Computed values

At the HSE06 level, a substitutional tantalum impurity at the aluminum site (Ta_Al) in alpha-alumina shows a distance from the Ta atom to its nearest neighbour, O (charge -1) of 2.10 Å, a displacement of the Ta atom from the lattice site (charge -1) of 0.02 Å, a distance from the Ta atom to its nearest neighbour, O (charge -2) of 2.09 Å and a displacement of the Ta atom from the lattice site (charge -2) of 0.18 Å.

According to HSE06, Ta on Sr's site in cubic SrTiO3 [Pm-3m] has a distance from the Ta atom to its nearest neighbour, O (charge +3) of 1.96 Å and a displacement of the Ta atom from the lattice site (charge +3) of 0.61 Å.

At the r²SCAN level, a tantalum interstitial (Taᵢ) in rutile titanium dioxide (remark: this charge state isn't settled) shows a distance from the Ta atom to its nearest neighbour, O (charge +4) of 1.88 Å.

According to DD-RSH-CAM, a tantalum interstitial (Taᵢ) in indium gallium zinc oxide [R3m] (remark: this charge state isn't settled) has a distance from the Ta atom to its nearest neighbour, O (charge +3) of 1.89 Å.

At the r²SCAN level, a tantalum interstitial (Taᵢ) in YAG (YAG) (remark: this charge state isn't settled) shows a distance from the Ta atom to its nearest neighbour, O (charge +1) of 1.93 Å.

At the DD-RSH-CAM level, a substitutional tantalum impurity at the copper site (Ta_Cu) in cuprite cuprous oxide (remark: this charge state isn't settled) shows a distance from the Ta atom to its nearest neighbour, O (charge +3) of 1.81 Å, a displacement of the Ta atom from the lattice site (charge +3) of 0.42 Å, a distance from the Ta atom to its nearest neighbour, O (charge +1) of 1.95 Å, a displacement of the Ta atom from the lattice site (charge +1) of 0.02 Å, a distance from the Ta atom to its nearest neighbour, O (charge -1) of 1.75 Å and a displacement of the Ta atom from the lattice site (charge -1) of 0.17 Å.

According to DD-RSH-CAM, a substitutional tantalum impurity at the hafnium site (Ta_Hf) in monoclinic hafnium oxide [P2₁/c] has a distance from the Ta atom to its nearest neighbour, O (charge -3) of 2.01 Å and a displacement of the Ta atom from the lattice site (charge -3) of 0.48 Å.

According to HSE06, a substitutional tantalum impurity at the dysprosium site (Ta_Dy) in cubic dysprosium oxide (Wyckoff position 24d, coordinated by 6 O at an average distance of 2.28 Å) has a distance from the Ta atom to its nearest neighbour, O (charge +2) of 1.97 Å, a displacement of the Ta atom from the lattice site (charge +2) of 0.02 Å, a distance from the Ta atom to its nearest neighbour, O (charge +1) of 2.00 Å, a displacement of the Ta atom from the lattice site (charge +1) of 0.04 Å, a distance from the Ta atom to its nearest neighbour, O (charge 0) of 1.96 Å and a displacement of the Ta atom from the lattice site (charge 0) of 0.53 Å.

At the r²SCAN level, interstitial Ta in ferroelectric LiNbO3 [R3c] (remark: the guest may have taken a host atom's site) shows a distance from the Ta atom to its nearest neighbour, O (charge +5) of 1.93 Å.

At the HSE06 level, a tantalum interstitial (Taᵢ) in bixbyite indium oxide [Ia3̄] (remark: this charge state isn't settled) shows a distance from the Ta atom to its nearest neighbour, O (charge +5) of 1.94 Å and a distance from the Ta atom to its nearest neighbour, O (charge +4) of 1.93 Å.

At the HSE06 level, a substitutional tantalum impurity at the lead site (Ta_Pb) in PZT 50/50 [R3m] (Wyckoff 3a site, 9-fold coordinated by O, mean neighbour distance 2.77 Å) (remark: this charge state isn't settled) shows a distance from the Ta atom to its nearest neighbour, O (charge +3) of 1.88 Å, a displacement of the Ta atom from the lattice site (charge +3) of 0.76 Å, a distance from the Ta atom to its nearest neighbour, O (charge +2) of 1.88 Å, a displacement of the Ta atom from the lattice site (charge +2) of 0.79 Å, a distance from the Ta atom to its nearest neighbour, O (charge +1) of 1.93 Å and a displacement of the Ta atom from the lattice site (charge +1) of 1.66 Å.

At the DD-RSH-CAM level, a substitutional tantalum impurity at the zinc site (Ta_Zn) in B4 zinc oxide (remark: this charge state isn't settled) shows a distance from the Ta atom to its nearest neighbour, O (charge +3) of 1.85 Å and a displacement of the Ta atom from the lattice site (charge +3) of 0.04 Å.